Q: What does r2SCAN give for In6NbSbTe4 (C2/m) (remark: without LO-TO splitting)?
A: The highest phonon wavenumber at q = 0 (without LO–TO splitting) is 176 cm^-1.

Q: What does PBEsol give for LiSrBi (P4/nmm)?
A: The cell volume per atom is 28.5 A^3/atom.